Q: What does r2SCAN+rVV10 give for Ni₂Ba₆SiO₇ (P1, triclinic) (close dopant pair) (remark: doubtful: it includes the strain energy of another functional's geometry)?
A: The pair interaction energy (negative = attractive) is -1.781 eV.

Q: What does SG4 give for Te-site Bi (site 2 of 4) in Cu₆BaSeTe₆ (P2, monoclinic) (x_Bi = 16.7%)?
A: The calculated energy gap between occupied and unoccupied states is 0.000 eV.

Task: estimate the HSE06+D3(BJ) result for a neutral vacancy on the Pt sublattice (next to 3 Se and 3 Te) in Pt₃TeS₂Se₃ (P3m1, trigonal) (36-atom supercell).
Answer: density of states within about 0.4 eV of the Fermi energy 0.136 states/eV per atom

Q: What does GGA-PBEsol give for Sc4InAl2N7 (R-3m)?
A: The ΔH_f is -1.46 eV per atom.

Task: estimate the r²SCAN result for SnPbTe₂ (Pmma, orthorhombic).
Answer: density of states within about 0.4 eV of the Fermi energy 0.152 states/eV per atom

Task: estimate the r2SCANh result for a neutral vacancy on the O sublattice (next to 1 Ni and 2 Pt) in Pt₃NiCaO₈ (R3̄m, rhombohedral) (26-atom supercell).
Answer: calculated max. energy gap near E_F 1.957 eV, calculated energy gap between occupied and unoccupied states 1.957 eV, net magnetic moment of the simulation cell (spin only) 4 μB and maximum local spin moment 1.747 μB

Q: What does r²SCAN give for the (101̄0) face of Tl₂YNaCl₆ (R3̄, rhombohedral) (8.7 Å thick film)?
A: The electron affinity χ is 2.62 eV.

Task: estimate the HSE result for YKO₂ (P6₃/mmc, hexagonal).
Answer: volume 16.0 Å^3/atom

Q: What does HSE give for a neutral vacancy on the Cl sublattice in AgMgCl₃ (R3̄, rhombohedral) (40-atom supercell)?
A: The calculated energy gap between occupied and unoccupied states is 1.173 eV, the net magnetic moment of the simulation cell (spin only) is 1 μB and the maximum local spin moment is 0.168 μB.

Task: estimate the r²SCAN result for a neutral vacancy on the S sublattice (next to 1 Al, 1 Ga and 1 In) in Al₂GaInS₆ (C2/c, monoclinic) (40-atom supercell).
Answer: calculated max. energy gap near E_F 2.019 eV and calculated energy gap between occupied and unoccupied states 2.019 eV

Task: estimate the HSE result for Pb-site Ga in rhombohedral tetracesium lead hexabromide (substituted fraction x = 1/4).
Answer: unit-cell parameter a 13.91 angstrom, c-axis lattice parameter 17.43 angstrom, average distance from the dopant site to its 6 nearest neighbors 2.820 angstrom and per-atom volume change ΔV/V_0 -1.194 %

Task: estimate the MS-PBEl result for the (110) face of AlIr₂Mo (P4/mmm, tetragonal) (8.0 Å thick film) (remark: doubtful: it includes the strain energy of another functional's geometry).
Answer: surface energy 3.04 J/m2

Q: What does GGA-PBEsol give for Al-site Cr in manganese aluminum (Pm3̄m, cubic) (substituted fraction x = 1/16) (remark: doubtful)?
A: The density of states within about 0.4 eV of the Fermi energy is 0.964 states/eV per atom, the spin polarization near the Fermi level is -74.92 %, the net magnetic moment of the simulation cell (spin only) is 26.84 μB and the maximum local spin moment is 1.790 μB.

Q: What does HSE give for the (010) face of SnMgSr (Pnma, orthorhombic) (7.3 Å thick film)?
A: The calculated direct gap E_g,dir is 0.428 eV.

Q: What does GGA-PBEsol give for a thin film exposing the (101̄1) face of Co₆V₇ (thickness ≈ 8 Å, Rh substituted for the outermost Co) (remark: doubtful: the cells may differ in a second way, such as a distortion that only some of them made, so their differences needn't come from the stated change)?
A: The work function φ is 4.31 eV.

Q: What does r²SCAN give for a neutral In vacancy in Mg2TiRh4In (P4/mmm) (32-atom cell)?
A: The average displacement of first-nearest-neighbor atoms away from the defect site is -0.011 angstrom and the largest displacement of a host atom is 0.080 angstrom.

Q: What does GGA-PBEsol give for RbCsSb₂S₄ (C2, monoclinic)?
A: The transverse elastic wave velocity in the polycrystal is 1.263 km/s and the Debye temperature from elastic constants is 130.1 K.

Q: What does HSE give for Se-site P in Y₃Sb₂Se (P3̄m1, trigonal) (substituted fraction x = 1/4)?
A: The substitutional energy is 0.17 eV.

Q: What does PET-OMAD-S+D3(BJ) (machine-learned potential) give for an isolated sheet of Sb₆S₃Se₂Te₄ (Cm, monoclinic) (thickness 1 layer)?
A: The energy of cleavage is 0.66 J/m2.

Task: estimate the GGA-PBEsol result for Ga₂NiBa (R3̄m, rhombohedral).
Answer: calculated energy gap 0.00 eV

Task: estimate the PET-MAD-S 1.6 (machine-learned potential) result for the (100) face of ordered PbSe₀.₇₅Te₀.₂₅ (Imm2, orthorhombic) (12.4 Å thick film).
Answer: surface energy 0.16 J/m2

Q: What does MS-PBEl give for Pd substituting for Pb in rock-salt PbSe (Fm-3m) (1 in 16) (remark: doubtful: the moment doesn't fit the electron count, so bands are partly filled on this k-mesh)?
A: The net magnetic moment of the simulation cell (spin only) is 1.249 μB and the maximum local spin moment is 0.671 μB.

Q: What does r²SCAN give for a neutral vacancy on the B sublattice in Fe₂Y₃B₂N₃ (I4/mmm, tetragonal) (50-atom supercell, elemental reference states)?
A: The ΔE_f is 2.57 eV.

Q: What does GGA-PBEsol give for Al₄Mo (Cm, monoclinic)?
A: The density of states within about 0.4 eV of the Fermi energy is 0.372 states/eV per atom.

Q: What does EV93 give for CaAg2GeS4 (I222)?
A: The median optical transition energy E_med is 5.777 eV.

Task: estimate the HISS result for In4AlN5 (Cm).
Answer: calculated direct gap E_g,dir 1.857 eV

Task: estimate the r²SCAN result for a neutral native Ca interstitial in Au₆CaGe₂ (P4/mmm, tetragonal) (36-atom supercell, elemental reference states).
Answer: ΔE_f -0.14 eV

Q: What does sX-LDA give for the (001) face of AgAs₂ (P2₁/c, monoclinic) (11.6 Å thick film)?
A: The calculated direct gap E_g,dir is 0.564 eV.

Q: What does r2SCAN+rVV10 give for a neutral vacancy on the O sublattice in FeOsBaO₆ (P312, trigonal) (27-atom supercell, elemental reference states) (remark: doubtful: it includes the strain energy of another functional's geometry)?
A: The ΔE_f is 2.54 eV.

Task: estimate the HISS result for SnLiBr₃ (R3c, rhombohedral).
Answer: calculated direct gap E_g,dir 3.885 eV

Task: estimate the r2SCAN-L result for C-site B (site 6 of 7) in Nb₂Ta₃Hf₂C₇ (I4mm, tetragonal) (x_B = 7.14%).
Answer: density of states within about 0.4 eV of the Fermi energy 0.298 states/eV per atom

Task: estimate the HSE06+D3(BJ) result for a neutral vacancy on the Al sublattice (next to 4 S) in AlPS₂Se₂ (P222, orthorhombic) (24-atom supercell).
Answer: calculated max. energy gap near E_F 1.527 eV, calculated energy gap between occupied and unoccupied states 1.527 eV, net magnetic moment of the simulation cell (spin only) 1 μB and maximum local spin moment 0.291 μB